Calculated properties

HfZr2S2Se2Te2 (Cm), -1.2% (001) biaxial strain | DFT-LDA | DOS within ~0.2 eV of E_F 0.192 states/eV per atom